First-principles data

Calculations on Al2 Cr1 Ti3 in Cmmm with r2SCAN meta-GGA yield a net spin moment of 0.0 Bohr magnetons per atom. Calculations on Ag2ZnGeTeS3 in Cm with r2SCAN+rVV10 yield a mean atomic volume of 23 Å3/atom. With r2SCAN meta-GGA, we obtain for Ba5 In1 Zn5 in P-6m2 a heat of formation of -0.3 eV per atom. Experiment gives CaCO3 (R-3c) a surface energy of 0.23 J/m² (single crystal, solid-vapour). With r2SCAN+rVV10, we obtain for the (10-17) face of calcite (calcium carbonate) (remark: perhaps lowered by a distortion) a surface formation energy of 0.7 J m⁻². Calculations on C1 Er2 Pb1 in P6<sub>3</sub>/mmc with r2SCAN meta-GGA yield an elongation of the equilibrium crystal habit of 1.45, a degree of flatness of the equilibrium particle shape of 1, a proportion of the equilibrium particle surface occupied by the dominant facet type of 42 %, a mean surface energy of the equilibrium morphology of 1.19 J m⁻², an energy of formation of a 5 nm nanocrystal of -0.493 eV per atom and an equilibrium crystal shape (ECS) sphericity Ψ of 0.92. With a learned potential, on slabs that it relaxed and DFT didn't, we obtain for ScPtIn in P-62m (face: (1 0 0)) an area-weighted surface energy of the Wulff shape (MLIP-relaxed slabs, no DFT relaxation) of 1.64 J m⁻², a surface area share of the dominant form in the equilibrium morphology (slabs relaxed by ML potential, not DFT) of 50 %, an equilibrium morphology flatness from MLFF-optimised slabs without DFT re-optimisation of 1.18, an elongation of the equilibrium crystal shape from slabs relaxed with a machine-learned potential rather than DFT of 1, a Wulff shape sphericity (MLIP-relaxed slabs, no DFT relaxation) of 0.96 and a {100} contribution to the surface area of the equilibrium crystal shape (ECS), from slabs optimized with an ML potential rather than DFT of 7 %. Calculations on ordered AgInTe<sub>1.5</sub>Se<sub>0.5</sub> in C2 with HSE06 hybrid DFT yield a calculated direct gap E<sub>g</sub>^dir of 0.95 eV and a calculated electronic band gap E<sub>g</sub> with SOC included of 0.76 eV. Calculations on Be1 P4 Si2 Zn1 in I-4 with HSE06 hybrid DFT yield a calculated direct gap E<sub>g</sub>^dir of 1.97 eV, a density of 2.97 g/cm3 and a decomposition energy (negative if stable) of 14 meV per atom. Calculations on Mn3 O8 Sr2 in R-3m with r2SCAN meta-GGA yield a heat of formation of -2.4 eV per atom. With r2SCAN meta-GGA, we obtain for Os35 Si36 Tb18 Y1 in C2 (remark: 4f levels left out) a calculated E<sub>g</sub> of 0.0 eV. With r2SCAN meta-GGA, we obtain for Ca3 Cu4 Sn4(121) in Immm (remark: on (121)) a CO<sub>2</sub> dissociation barrier starting from the gas-phase molecule at the r2SCAN level of 0.00 eV. Calculations on Ga2 Th3 in P4/mbm with r2SCAN meta-GGA (remark: the magnetic order is undecided) yield a highest magnetic moment on any atom of 0.23 μB, a J<sub>s</sub> of 0.11 T, an absolute spin polarisation at the Fermi level of 5 % and an energy of the lowest non-ferromagnetic order relative to the ferromagnetic state of 2 meV per magnetic atom.